Computed values

crystal; space group; system; method; remark; γ_surf [J m-2]
B₈MoW; P6̄m2; (101̄2) surface plane; r²SCAN; -; 3.33
kesterite-type Cu₂GeS₄Zn; -; (2 1 3) surface plane; r²SCAN; may be polar; 0.61
AlCsHgTe₃; C2/c; (0 0 1) surface plane; r²SCAN; -; 0.16
HgIn₂P₄Sn; I4̄2m; (1 0 2) surface plane; r²SCAN; -; 0.68
AlAs₄CdGaSi; I4̄; (1 1 0) surface plane; r²SCAN; -; 0.71
Fe₂Ni₃Pt₃; Im3̄m; (2 1 1) surface plane; r²SCAN; -; 2.18
Cu₃In₆SiTe₁₃Tl; P1; (0 1 1̄) surface plane; r²SCAN; may be polar; 0.31
B₃Re₂; R3̄m; (101̄4) surface plane; r2SCAN+rVV10; -; 3.41
NaSb₂Th; Pbcm; (0 1 0) surface plane; r2SCAN+rVV10; -; 0.58
Fe₈MnRh₃; Pmmm; (1 1 2) surface plane; r²SCAN; -; 2.42
ZrNb3O6; R-3; (3-1-21) surface; r²SCAN; -; 1.26
BiCsSn; Cmc2₁; (1 1 0) surface plane; r²SCAN; -; 0.29
As₂CaGe; I4̄2d; (1 1 4) surface plane; r²SCAN; -; 0.57
BeMoO₄; I4̄; (1 1 2) surface plane; r²SCAN; -; 0.35
DyN₂Ta; P6₃/mmc; (0001) surface plane; r²SCAN; -; 2.55
Au₂LuMgSn₂; P4̄m2; (1 0 3) surface plane; r²SCAN; -; 1.14
Ga₃LiRh₂; P3̄m1; (011̄1) surface plane; GGA-PBEsol; -; 1.23
GaGeN₃Zn; Pna2₁; (3 2 0) surface plane; r²SCAN; -; 1.78
Cs2SnCl4; I4/mmm; (110) surface; r2SCAN+rVV10; may be polar; 0.37
Cd₂Sb₂Sr; Pnma; (2 0 1) surface plane; r2SCAN+rVV10; perhaps lowered by a distortion; 0.58
F₂LiNbO₂; P2₁; (1 0 1̄) surface plane; r²SCAN; -; 0.66
MoTc2C2; P63/mmc; (0001) surface; r²SCAN; -; 3.26
Eu₃O₈Ta₂; I4₁/a; (1 1 2) surface plane; r²SCAN; -; 0.83
RbBiO2; C2/c; (130) surface; r²SCAN; -; 0.27